* ScZrRuCo (P4mm), +2.4% biaxial strain in the (100) plane: r²SCAN (remark: without LO-TO splitting) highest zone-center phonon frequency 287 cm-1
* SnPb2SSe2 (P-3m1): optB88-vdW (remark: doubtful) mean electron effective mass 0.13 m_e
* MgCdPd3Si (R3m): HSE volume 16.2 Å³/atom
* TiNiCu (I4mm): MACE-MPA-0 (machine-learned potential) lowest optical phonon at the zone centre (negative if imaginary) 167.2 cm⁻¹
* Na2HgCl2Br2 (C2): DFT-LDA mean electron effective mass 0.38 m_e
* Al4PAsSb2 (R3m): GGA-PBEsol elastic constant C13 34.59 GPa, elastic constant C33 126.4 GPa, elastic constant C44 29.33 GPa, Poisson's ratio (Hill average) 0.273, Vickers hardness (empirical estimate) 5.121 GPa, longitudinal speed of sound in a polycrystal 5.373 km/s
* BaPdBiO6 (P312): GGA-PBEsol bulk modulus 84 GPa
* Ta3W6NbNi2 (Immm), keeping the Ta3W6NbMo2 lattice: r²SCAN density of states within about 0.4 eV of the Fermi level 0.834 states/eV per atom
* GaScIn2N4 (Cm): MACE-MPA-0 (machine-learned potential) (remark: without LO-TO splitting) highest zone-center phonon frequency 551 cm-1
* BaAgSn (Imm2): HSE density of states within about 0.2 eV of the Fermi level 0.208 states/eV per atom
* CdCl2 (R-3m): PET-OMAD-S+D3(BJ) (machine-learned potential) volume 23.3 Å³/atom
* rock salt NaCl, (110) biaxial strain, ε = +1.6%: QSGW calculated band gap 9.26 eV; vs experiment: unstrained NaCl (cubic, Fm-3m): band gap 8.8 eV
* Ge4I5Br3 (Cm): r²SCAN+rVV10 density 4.812 g/cm³, mean distance to the nearest neighbour 2.832 Å, lattice constant a 14.34 Å, lattice constant b 8.301 Å, lattice constant c 6.757 Å, β of the conventional cell 91.44 °
* Mg2Ge2P3As (C2): HISS calculated band gap 2.28 eV
* NbMo4 (R-3m), keeping the VMo4 lattice: WC density of states within about 0.2 eV of the Fermi level 0.498 states/eV per atom
* SrSnO3 (R-3c): HSE06+BSE refractive index at 589 nm with excitons 2.070
* LaCoAl5 (P4/mmm): r²SCAN phonon-limited resistivity at 300 K 13.6 μΩ cm
* L12 PtNi3 (Pm-3m): MEAM (force field) (remark: without LO-TO splitting) highest zone-center phonon frequency 277 cm-1
* BaCa2La (P4/mmm): r²SCAN elastic constant C13 13.51 GPa, elastic constant C33 20.57 GPa, elastic constant C44 15.90 GPa, Poisson's ratio (Hill average) 0.248, longitudinal speed of sound in a polycrystal 3.041 km/s, transverse speed of sound in a polycrystal 1.760 km/s
* SbSeCl (C2/m), (100) biaxial strain, ε = +3%: r²SCAN+D3(BJ) energy relative to the unstrained cell 6.777 meV/atom, mean in-plane stress, positive in tension 1.266 GPa
* Zn3Sc2O6 (R3m): HSE calculated band gap 3.76 eV
* CoPt2Pd2 (I4mm): GGA-PBEsol volume 14.0 Å³/atom
* HfSnTe4 (P-1): HSE12s calculated band gap 0.00 eV
* SnSi3Ge6 (Cm), under 2 GPa: HSE calculated smallest direct gap 1.133 eV
* β-BaZrP2O8: r²SCANh+SOC calculated band gap 5.47 eV
* Ni3FeAl4 (P4/mmm): r²SCAN (remark: without LO-TO splitting) highest zone-center phonon frequency 396 cm-1
* Bi2O2Se (I4/mmm), strained +3.6% in shear between [100] and [001]: DD-PBE0 calculated band gap 0.83 eV
* AgCdGaSe3 (Cm): WC calculated band gap 0.00 eV
* Zr5TaSi4 (P4/m): DFT-LDA volume 17.4 Å³/atom
* SiC (P4_2/mnm), (001) biaxial strain, ε = -1.6%: SCAN calculated smallest direct gap 2.885 eV; vs experiment: unstrained SiC (3C, F-43m): smallest direct gap 6.0 eV (298 K)
* ZrAuIn (P6_3mc): HSE lowest optical phonon at the zone centre (negative if imaginary) 66.70 cm⁻¹
* SrLa2SnO6 (R-3), -4.5% uniaxial strain along [11-20]: GGA-PBEsol lowest optical phonon at the zone centre (negative if imaginary) 94.87 cm⁻¹, mean electronic relative permittivity 4.390, long-wavelength refractive index (mean over directions) 2.095